Simulation summary

With r²SCAN+rVV10, we obtain for perovskite SrHfO3 with 1 In for Hf and 1 Ta for Hf in 8 formula units (lowest arrangement found, stress-free, space group P-1) (remark: not checked against measurements) a Hf effective coordination number of 6, a greatest distance of any Hf atom from its ideal site of 0.00 Å, a mean distance between tantalum and its coordinating neighbours of 1.993 Å, a smallest nearest-neighbor distance around Ta of 1.955 Å, a Ta effective coordination number of 6 and a greatest distance of any Ta atom from its ideal site of 0.00 Å.
With r²SCAN+rVV10, we obtain for cubic rocksalt (B1) Al0.67Sc0.33N with calcium and hafnium substituting 4.17% and 4.17% of the cations, respectively (no applied stress, one SQS realization with cell contents Al28Sc16Hf2Ca2N48) an effective coordination number of hafnium of 5.9, an average bond length l_av of Hf of 2.158 Å, an effective coordination number of nitrogen of 5.7 and an average bond length l_av of N of 2.119 Å.
Calculations on oxygen-deficient ferroelectric o-phase Hf0.5Zr0.5O2 (Pca2_1), uncompensated, O-site vacancy fraction 1.56% (Hf16Zr16O63 SQS supercell, one configuration, matched to the polar phase's (111) plane at 0% biaxial strain, own lowest-energy orientation) with r²SCAN+rVV10 yield an effective coordination number of hafnium of 6.8, an average bond length l_av of Hf of 2.133 Å, an effective coordination number of zirconium of 6.5, an average bond length l_av of Zr of 2.143 Å, an effective coordination number of oxygen of 3.4 and an average bond length l_av of O of 2.137 Å.
Calculations on the antipolar Pbca phase of Hf0.5Zr0.5O2 (Hf16Zr16O64 SQS supercell, one configuration, matched to the polar phase's (011) plane at -2% biaxial strain, own lowest-energy orientation) with r²SCAN+rVV10 yield an effective coordination number of hafnium of 6.9, an average bond length l_av of Hf of 2.122 Å, an effective coordination number of zirconium of 6.8, an average bond length l_av of Zr of 2.134 Å, an effective coordination number of oxygen of 3.4 and an average bond length l_av of O of 2.126 Å.
With r²SCAN+rVV10, we obtain for cubic rocksalt (B1) Al0.75Sc0.25N with magnesium and hafnium substituting 2.08% and 2.08% of the cations, respectively (no applied stress, one SQS realization with cell contents Al34Sc12HfMgN48) an effective coordination number of hafnium of 5.9, an average bond length l_av of Hf of 2.130 Å, an effective coordination number of nitrogen of 5.8 and an average bond length l_av of N of 2.084 Å.